Simulation summary

Task: estimate the DFT (PBEsol) result for α-cristobalite SiO2 (space group P41212).
Answer: relative energy E_rel (reference: Pna21 structure) 1.33 meV per atom

Q: What does PET-OMat-S+D3(BJ) (machine-learned potential) give for chalcopyrite MgSiN2?
A: The relative energy E_rel (reference: Pna21 structure) is 28.30 meV per atom.

Q: What does DFT-LDA give for MgGeN2 (space group R-3m, no. 166) (remark: doubtful: it includes the strain energy of another functional's geometry)?
A: The relative energy E_rel (reference: Pna21 structure) is 171.8 meV per atom.

Task: estimate the WC result for ZnGeN2 (space group P3m1, no. 156) (remark: doubtful: it includes the strain energy of another functional's geometry).
Answer: relative energy E_rel (reference: Pna21 structure) 192.8 meV per atom

Q: What does DFT (PBE) give for Sc2O3 (space group R-3c, no. 167) (remark: doubtful: it includes the strain energy of another functional's geometry)?
A: The relative energy E_rel (reference: Pna21 structure) is -42.24 meV per atom.

Task: estimate the r²SCAN+D3(BJ) result for ZnCl2 (space group P4_2/nmc, no. 137) (remark: doubtful: it includes the strain energy of another functional's geometry).
Answer: relative energy E_rel (reference: Pna21 structure) -3.44 meV per atom

Task: estimate the PET-OMAD-S (machine-learned potential) result for LiInSe2 (space group P4/mmm, no. 123).
Answer: relative energy E_rel (reference: Pna21 structure) 138.0 meV per atom

Task: estimate the PET-OMAD-S (machine-learned potential) result for MgSiSb2 (space group R-3m, no. 166).
Answer: relative energy E_rel (reference: Pna21 structure) 39.38 meV per atom